At the r2SCAN+U+rVV10 level, TiFrCl3 (#12) shows a C11 of 35.4 GPa, a C12 of 12.4 GPa, a C13 of 7.8 GPa, a C22 of 35.7 GPa, a C23 of 7.9 GPa and a C33 of 51.7 GPa.

According to r2SCAN, CoCrBaP2 (#119) has a C11 of 131 GPa, a C12 of 24.5 GPa, a C13 of 42.9 GPa, a C33 of 94.8 GPa, a C44 of 40.6 GPa and a C66 of 59.8 GPa.

At the r2SCAN level, Pt3CoFe2 (#65) shows a C11 of 285 GPa, a C12 of 205 GPa, a C13 of 172 GPa, a C22 of 283 GPa, a C23 of 165 GPa and a C33 of 321 GPa.

According to r2SCAN, AuPd2Sc (#59) has a C44 of 50.5 GPa, a C55 of 32.6 GPa and a C66 of 38.6 GPa.